Crystal & Space group & Method & Average electron effective mass [m_0] \\
\hline
Ba$_4$ZnO$_5$ & I4, #79 & AM05 & 0.37 \\